At the PET-OMat-S (machine-learned potential) level, the In3GaN3As(11-20) surface (P3m1) (5.4 Å thick film) shows a specific surface energy of 0.64 J m-2.
According to PBEsol+D3(BJ), the (11-20) surface of CdZnSe2 (R3m) (6.2 Å film) has a specific surface energy of 0.68 J m-2.